Ga2S2Se in Cc / HSE06 hybrid DFT (remark: without LO-TO splitting) / highest zone-center phonon: 402 cm-1